Computed values

Within r²SCAN, the (110) facet of orthorhombic Ba5In6O14 (Cmc2_1, #36) is found to have an E_surf of 0.8 J/m2.

Within a photodiode's simulation (drift-diffusion, with HSE06's gap and AMSET on r²SCAN's bands), CsSbSe2 (P21/c) (remark: for evenly absorbed light, since the calculation absorbs none) is found to have a photodiode 3 dB bandwidth of 0.20 GHz and a saturation current density J_sat of 61.3 A/cm².

orthorhombic Nb5Rh (Cmmm, #65) was studied in r²SCAN, for the best-conducting or the mean polarisation, where its lowest plasmon resonance energy (max-conductivity or avg. polarization) equals 10.93 eV.

monoclinic TlZnAsO4 (P2_1, #4) was studied in r²SCAN, where its magnetic moment per atom equals 0.0 μ_B/atom.

Within r²SCAN, cubic Sc3Zn3O (Fd-3m, #227) is found to have a heat of formation of -1.2 eV atom⁻¹.

Within r²SCAN, orthorhombic Y2ThNi (Pnma, #62) is found to have a volume per atom of 27 A^3/atom.

Within r²SCAN, monoclinic Co3Ni8 (C2/m, #12) is found to have a rigidity modulus of 102 GPa and an elastic modulus of 265 GPa.

Within r²SCAN+U, monoclinic Mn3Ga2O8 (C2/m, #12) (remark: the magnetic order is undecided) is found to have a magnetic moment per atom of 0.8 μ_B/atom.

Within phonons alone in r²SCAN, at 300 K, NbS (P-6m2) is found to have a conduction-electron mean free path at room temperature calculated with r2SCAN plus any correction for spin-orbit interaction of 4.6 nm and a phonon-limited electrical resistivity at room temperature (r2SCAN, including any spin-orbit correction) of 18.49 μΩ cm.

Within r²SCAN, monoclinic Sc4SiTe3 (P2/c, #13) is found to have a phonon-limited resistivity at room temperature along the most conductive direction (r2SCAN) of 23.63 μΩ cm.

Within r²SCAN, for the best-conducting or the mean polarisation, monoclinic Sc3PdGa3 (C2/m, #12) (remark: above a zero of ε1 at 2.55 eV that is too damped to count) is found to have a lowest plasmon resonance energy (max-conductivity or avg. polarization) of 14.03 eV.

Within r²SCAN, Cu6FeSnS8 (F-43m) is found to have a volume per atom of 18 A^3/atom.

tetragonal AgGa5S8 (P-42m, #111) was studied in HSE06, where its heat of formation equals -0.7 eV atom⁻¹.

chalcopyrite zinc silicon arsenide was studied in AMSET without the carriers' screening of phonons (r²SCAN's bands fitted to HSE06's, with spin-orbit coupling), where its μe (AMSET, 600 K) equals 208 cm2/V·s, its peak n-type thermoelectric power factor S²σ at 600 K from AMSET equals 65.5 μW/(cm K²), its S (AMSET, ne = 10¹⁹ cm⁻³, T = 600 K) equals -384 μV/K, its zT_max (n-type, 600 K, assumed κ_lat) equals 1.69, its AMSET electron mobility along the second-best axis at 600 K equals 213 cm2/V·s and its polar optical phonon scattering rate of electrons in the pure crystal at 600 K equals 21.3 per ps.

Within r²SCAN, monoclinic Al2Ti7O15 (C2/m, #12) is found to have a volumetric mass density of 4.17 g/cm^3, an energy above the convex hull of competing phases of 5 meV atom⁻¹, an E_coh of 6.70 eV atom⁻¹ and a DOS(EF) of 0.28 per eV per atom.

Within DD-r²SCANH with spin-orbit coupling, orthorhombic KSrNb2O6F (Imma, #74) is found to have a difference between the lowest direct and fundamental band gaps (E_dir − Eg) in DD-r2SCANH of 0.31 eV.